NbW2S6 (Cm); PET-OMat-S (machine-learned potential) (remark: doubtful: it includes the strain energy of another functional's geometry); formation energy -0.88 eV per atom
WMo3S5Se3 (No. 6); PET-OMAD-S (machine-learned potential) (remark: doubtful: it includes the strain energy of another functional's geometry); formation energy -0.85 eV per atom
CeNi2B2C (No. 139); PBEsol; formation energy -0.50 eV per atom
NaBa3N (No. 194); rev-vdW-DF2 (remark: doubtful: it includes the strain energy of another functional's geometry); formation energy -0.38 eV per atom
GeSi3C3Sn (No. 160); LDA (remark: doubtful: it includes the strain energy of another functional's geometry); formation energy 0.34 eV per atom
Al8AsP3Sb4 (No. 119); PBE; formation energy -0.35 eV per atom
ZnCd5S6 (No. 157); PBEsol (remark: doubtful: it includes the strain energy of another functional's geometry); formation energy -0.66 eV per atom
MnNiCl2Br2 (No. 12), isolated sheet, 1 monolayer; rVV10; formation energy -0.84 eV per atom